First-principles data

Q: What does LAK on r²SCAN geometries give for a Ga atom (bonded to 4 O at 1.78 to 1.92 Å) in amorphous InGaZnO4 (cooled at 270 K/ps) (defect-free, quenched sample 1) (remark: such values missed their lab check; a learned potential made the glass; the sign means little, as η is near 1)?
A: The quadrupole coupling C_Q of ⁷¹Ga is -18.3 MHz.